Simulation summary

Compound  Space group  System  Functional  WF [eV]
ZrTiSi2 (zirconium titanium silicide)  No. 31  (100) slab, 5.6 Å slab  r²SCAN  3.9
V3GeN  Cmcm  (110) surface, 11.5 Å film  PBEsol  3.9
HfTiSi2 (hafnium titanium silicide)  No. 11  (010) slab, 5.6 Å slab  r²SCAN  4.0
intermetallic AgCuAl2  No. 44  (100) slab, 5.8 Å slab  PW91  3.9